The reaction Cd* + F* + Ga(NMe2)3(g) → Cd(NMe2)* + GaF(NMe2)2(g) at a top Cd atom (originally bonded to 7 F) on CdF2(111) facet (in-plane supercell area: 1.50 nm2) was studied in RPBE//r2SCAN+rVV10 (remark: not checked against measurements; a state may be metastable), where its reaction energy of the ligand's uptake equals 0.55 eV.